First-principles data

| Compound | Symmetry | Method | Shear modulus of elasticity [GPa] | Young's modulus E [GPa] |
|---|---|---|---|---|
| orthorhombic HgSO<sub>4</sub> | #31 | r2SCAN+rVV10 | 22 | 61 |